First-principles data

| Compound | Symmetry | System | Functional | Remark | Result |
|---|---|---|---|---|---|
| Zn3In | Cmcm | (110) slab, 9.7 Å film | HSE12 | doubtful | work function 3.93 eV |
| Fe3Ge | Fm-3m | In substituting for Fe (next to 4 Fe and 4 Ge), 16.7% In | PBEsol | - | mean distance from the doped site to its 8 nearest neighbours 2.663 Å; change in volume per atom 15.56 % |